Calculated properties

According to HSE, MnGeO2 in Cmc21 (+2% biaxial strain in the (010) plane) has a calculated bandgap of 2.3 eV.
According to CAM-B3LYP+SOC, cadmium lead zinc selenide (CdPb₃Zn₄Se₈) in P3m1 has a calculated bandgap of 2.5 eV.